Simulation summary

NiRhGa2 (space group P4/mmm)
functional: r²SCAN
absorption of a small sphere in water (400 to 700 nm): 19 μm²/μm³
absorption of a small sphere in water (700 to 1350 nm): 6.9 μm²/μm³

ScRh6Sb4 (space group P-6m2)
functional: r²SCAN
absorption of a small sphere in water (400 to 700 nm): 13 μm²/μm³
absorption of a small sphere in water (700 to 1350 nm): 4.8 μm²/μm³

BaNiHfS3 (space group Cmcm)
functional: r²SCAN
absorption of a small sphere in water (400 to 700 nm): 12 μm²/μm³
absorption of a small sphere in water (700 to 1350 nm): 2.4 μm²/μm³

Pd3PtAg2 (space group P2_1/m)
functional: r²SCAN
absorption of a small sphere in water (400 to 700 nm): 19 μm²/μm³
absorption of a small sphere in water (700 to 1350 nm): 4.0 μm²/μm³